Computed values

r2SCAN meta-GGA gives the Ti-Ni-Cu compound Ti2Ni4Cu3 (space group P-3m1) a wavelength of the reflectance dip of 480 nm and a reflectance at the dip minimum of 54 %.